{"formula": "Nb2Fe3Ga", "sg": "P63/mmc", "xc": "r²SCAN", "energy of formation [eV per atom]": -0.19}